DFT results

* breakdown of SiCl2CH3 already adsorbed on Co/Si-terminated CoSi2(110) into CH3* and SiCl2*: rev-vdW-DF2 (remark: not checked against measurements) reaction energy (each species adsorbed separately) 0.32 eV
* hydroxylated monoclinic HfO2(-111) with 2.3 terminal and 2.3 bridging OH/nm², reaction O-H* + VCl4 → O-VCl3* + HCl (first ligand exchange), A = 1.31 nm² per surface cell: rev-vdW-DF2//r2SCAN+rVV10 (remark: not checked against measurements; other bonds change too) reaction energy (from the separated reactants to the separated products) -0.51 eV, reaction energy (from the separated reactants to the adsorbed products, before desorption) -0.99 eV, desorption energy of the gaseous product 0.48 eV
* amorphous Si3N4 with 4.3 F and 4.3 NH per nm², etch step (*N)2(*NH)SiF + H2O(g) → (*N)2SiF(OH)···*NH2 (H2O adding across the Si-N back bond (to *NH)), at the Si that starts bonded to F at 1.59, N at 1.69, N at 1.80 and N at 1.84 Å, 1.16 nm² cell: r2SCAN+rVV10 (remark: not checked against measurements; its edge-sharing tetrahedra may be unusually reactive; one patch of a glass that a learned potential made; one site of one small amorphous model; other bonds change too; the surface is metastable, as it has a lower form) reaction energy (from the separated reactants to the product) -2.57 eV
* the reaction ZrBr4* + AlH3* → AlH3Br* + ZrBr3* on Al-terminated D023-ZrAl3(110): rev-vdW-DF2 (remark: this method puts whole depositions too far uphill) reaction energy (each species adsorbed separately) 0.67 eV
* SiHI3(ads) → SiHI2(ads) + I(ads) on C54-TiSi2(131) (Si/Ti termination, a < b < c): r2SCAN+rVV10//rev-vdW-DF2 (remark: not checked against measurements) reaction energy (each species adsorbed separately) -1.13 eV
* the reaction HfCp2Cl2* + H* → HfCpCl2* + CpH* on Si-terminated HfSi(210) (axes b < c < a): rev-vdW-DF2 (remark: this method puts whole depositions too far uphill) reaction energy (each species adsorbed separately) -0.21 eV
* a-GeS2, reaction S-S + H2O → S-OH + H-S of one molecule with one S-S bond, 3 typical bonds, averaged: rev-vdW-DF2 on r2SCAN+rVV10 geometries (remark: the same calculation in r2SCAN+rVV10 missed its lab check on reaction energies; a learned potential made the glass; many such bonds gave no path) reaction energy (from the free gas and the empty glass, negative if favourable) 0.67 eV
* the reaction HCOOH* → COOH* + H* on Ru(0001) precovered with 1.9 (Cp) per nm², 1.59 nm² cell: RPBE//rev-vdW-DF2 (remark: not checked against measurements) reaction energy (each species adsorbed separately) -0.70 eV
* Si(100)-(2×1) passivated with one Cl per dimer atom (two per dimer), etch step Cl(g) → Cl (on its neighbour Si), with none of the surface's bonds parted (the first reaction of Cl• near the C-Si back bond of (*Si)2(*SiCl)CCl; C in place of the reacting Si atom), surface area of 1.18 nm² per cell: RPBE//r2SCAN+rVV10 (remark: not checked against measurements; a structure isn't fully relaxed; its electronic state is in doubt; without the halogen atom's spin-orbit coupling) reaction energy (from the separated reactants to the product) -0.84 eV
* hydroxylated α-Al2O3(0001), with 15.3 bridging OH per nm², reaction O-H* + (O)2HfCl2* → (O)3HfCl* + HCl (later ligand exchange; following O-H* + HfCl4 → O-HfCl3* + HCl and then O-H* + O-HfCl3* → (O)2HfCl2* + HCl; the grafted Hf is bonded to two O and one OH of the surface), 1.37 nm² cell: rev-vdW-DF2//r2SCAN+rVV10 (remark: not checked against measurements) reaction energy (to the separated products, at the best site found) 1.39 eV
* bond-breaking step HCOOH* → COOH* + hydrogen adatom on iridium (111) with a preadsorbed CO density of 7.8 nm⁻², in-plane cell area 1.03 nm²: optB88-vdW//rev-vdW-DF2 (remark: not checked against measurements; the layer rearranges into a higher form than its reference, and a lower one may exist) reaction energy (each species adsorbed separately) -0.23 eV
* reaction cyclo[CCHCHCHCH]* → cyclo[CCCHCHCH]* + H* on Mo/N-terminated β-Mo2N(001): RPBE//rev-vdW-DF2 (remark: not checked against measurements) reaction energy (each species adsorbed separately) -0.04 eV